Calculated properties

Formula	System	Method	Remark	Result
reaction cyclo[C(CH3)(O)CHCHCHCHCH]* → PhMe* + O* on Mo(110)	-	rev-vdW-DF2	not checked against measurements	ΔEr (each adsorbed species calculated separately) -1.78 eV
the reaction cyclo[C(CH2CH3)(SiH)CHCHCHCH]* → cyclo[C(CH2CH3)(Si)CHCHCHCH]* + H* on Ni-terminated δ-Ni2Si(100) (axes b < a < c)	-	rev-vdW-DF2	not checked against measurements	ΔEr (each adsorbed species calculated separately) -0.18 eV
CH3F(ads) → CH3(ads) + F(ads) on Al-terminated Al3Ta(110)	-	RPBE//rev-vdW-DF2	not checked against measurements	ΔEr (each adsorbed species calculated separately) -2.13 eV
a-SiBCN (8 at.% H, Si28B24N54C8H10 supercell)	reaction B-C + HF → B-F + H-C of one molecule with one B-C bond, arithmetic mean across 3 typical bonds	PBE0-D3(BJ) on r2SCAN+rVV10 geometries	the same calculation in r2SCAN+rVV10 missed its lab check on reaction energies; the glass is a bond-switching model; this glass's gap and easiest reactions may be those of defects; many such bonds gave no path	reaction energy ΔE referenced to the isolated molecule and the bare glass, negative if favorable -0.70 eV
CH3OH(ads) → CH3(ads) + OH(ads) on mixed-terminated (Ni/Si) NiSi(111)	-	r2SCAN+rVV10//rev-vdW-DF2	not checked against measurements	ΔEr (each adsorbed species calculated separately) -2.38 eV
CH3CHCH2* → CH3CHCH* + H* on Co/Si-terminated CoSi(100)	-	optB88-vdW//rev-vdW-DF2	not checked against measurements	ΔEr (each adsorbed species calculated separately) 0.11 eV
reaction CH3C(CH2)CHC(CH3)CH2O* + O* → CH3C(CH)CHC(CH3)CH2O* + OH* on the Ru(0001) surface	-	rev-vdW-DF2	not checked against measurements	ΔEr (each adsorbed species calculated separately) 0.20 eV
surface reaction SiHCH₃* → SiCH₃* + H* on the Si-terminated MnP-type RhSi(011) surface (axes b < a < c)	-	optB88-vdW//rev-vdW-DF2	not checked against measurements	ΔEr (each adsorbed species calculated separately) 0.02 eV
amorphous Al2O3 with 7.2 OH/nm²	reaction [C4H12NSi]* + Ru(tmm)(CO)3 → [C4H12NSi]Ru(tmm)(CO)2* + CO (Ru(tmm)(CO)3 = tricarbonyl(trimethylenemethane)ruthenium) at a full inhibitor layer of bis(dimethylamino)dimethylsilane (bound by SiMe2(NMe2)2 + H* → SiC4H12N* + C2H7N; 1.8 per nm²), lateral cell area: 1.11 nm²	optB88-vdW//r2SCAN+rVV10	not checked against measurements; one patch of a glass that a learned potential made; the slab has a lower form	adsorbed-product state energy with respect to the isolated reactants 0.80 eV; E(separated products) − E(separated reactants) 0.80 eV
native oxide of Co metal (wurtzite CoO(0001) model, 5.7 bridging OH groups per nm²)	reaction MoCl5 → MoCl4* + Cl* at a full inhibitor layer of acetic acid (bound by AcOH + OH* → C2H3O2* + H2O; 5.7 per nm²), lateral cell area: 1.40 nm²	rev-vdW-DF2//r2SCAN+rVV10	not checked against measurements; a surface atom is drawn up, over an unknown barrier; this method nearly closes the oxide's gap	adsorbed-product state energy with respect to the isolated reactants -0.65 eV
reaction CH3CH(CH)NC(CH3)N* + O* → CH3CH(C)NC(CH3)N* + OH* on the Co(0001) surface	-	optB88-vdW//rev-vdW-DF2	not checked against measurements	ΔEr (each adsorbed species calculated separately) 0.05 eV
IrCl(CO)2(ads) → IrCl(CO)(ads) + CO(ads) on mixed-terminated (Al/Ir) IrAl(110)	-	rev-vdW-DF2	this method puts whole depositions too far uphill	ΔEr (each adsorbed species calculated separately) -0.68 eV
bare Cu(111)	reaction Ru(chd)(CO)3 → Ru(CO)3* + chd* (Ru(chd)(CO)3 = tricarbonyl(1,3-cyclohexadiene)ruthenium), 0.88 nm² cell	r2SCAN+rVV10	not checked against measurements	reaction energy from the separated reactants to the adsorbed products, with the surface annealed -1.77 eV
amorphous SiO2 with 4.1 OH per nm²	reaction O-H* + Hf(NEtMe)4 → O-Hf(NEtMe)3* + HNEtMe (Hf(NEtMe)4 = tetrakis(ethylmethylamido)hafnium) at a full inhibitor layer of (dimethylamino)trimethylsilane (bound by SiMe3(NMe2) + H* → SiC3H9* + C2H7N; 2.8 per nm²), 1.45 nm² cell	optB88-vdW//r2SCAN+rVV10	not checked against measurements; one patch of a glass that a learned potential made; the separated products may be too high; the slab has a lower form	E(separated products) − E(separated reactants) 0.08 eV
amorphous HfO2 with 6.7 OH/nm²	reaction [C2H5O]* + MoCl5 → Cl* + [C2H5O]MoCl4 at a full inhibitor layer of ethanol (bound by EtOH + OH* → C2H5O* + H2O; 5.9 per nm²), less one molecule per cell,, lateral cell area: 1.19 nm²	optB88-vdW//r2SCAN+rVV10	not checked against measurements; one patch of a glass that a learned potential made; the separated products may be too high	E(separated products) − E(separated reactants) -0.80 eV
CHNH2* dissociation to CNH2* + H* on Si-terminated IrSi(011) (cell axes ordered b < a < c)	-	optB88-vdW//rev-vdW-DF2	not checked against measurements	ΔEr (each adsorbed species calculated separately) 0.19 eV
HCl* → Cl* + H* on Al-terminated Al3Ti(110)	-	RPBE//rev-vdW-DF2	not checked against measurements	ΔEr (each adsorbed species calculated separately) -1.08 eV
CH3Cl* dissociation to CH3* + Cl* on Si-terminated PtSi(011) (cell axes ordered b < a < c)	-	RPBE//rev-vdW-DF2	not checked against measurements	ΔEr (each adsorbed species calculated separately) -2.67 eV
Cu2O(100) with 5.6×10¹⁴ cm⁻² bridging OH (copper native oxide model)	reaction O-H* + MoOF4 → O-MoOF3* + HF, lateral cell area: 1.43 nm²	optB88-vdW//r2SCAN+rVV10	not checked against measurements	adsorbed-product state energy with respect to the isolated reactants -1.11 eV; E(separated products) − E(separated reactants) -0.70 eV; reaction energy for desorption of the gaseous product 0.41 eV
the reaction CHCHCHCC* → C2H2* + CHCC* on Si-terminated NbSi2(10-12)	-	RPBE//rev-vdW-DF2	not checked against measurements; the surface itself rearranges	ΔEr (each adsorbed species calculated separately) 0.23 eV
C6* chain formation from the C6* ring on iridium (211)	chain-C6: a chain of bare carbon atoms, ring-C6: a ring of bare carbon atoms	optB88-vdW//rev-vdW-DF2	not checked against measurements	ΔEr (each adsorbed species calculated separately) -1.16 eV
Al(CH3)F* → Al(CH3)* + F* on W(110)	-	RPBE//rev-vdW-DF2	this method puts whole depositions too far uphill	ΔEr (each adsorbed species calculated separately) 0.24 eV
MoO(OH)Cl2* + H* → MoOCl2* + H2O* on the Si-terminated (10-11) surface of hexagonal MoSi2	-	optB88-vdW//rev-vdW-DF2	this method puts whole depositions too far uphill	ΔEr (each adsorbed species calculated separately) 0.36 eV
the reaction Co(CH2CHCH)(CO)3* → Co(CO)3* + CH2CHCH* on Al/Co-terminated CoAl(110)	-	optB88-vdW//rev-vdW-DF2	this method puts whole depositions too far uphill; the program warned about an electronic state	ΔEr (each adsorbed species calculated separately) -0.04 eV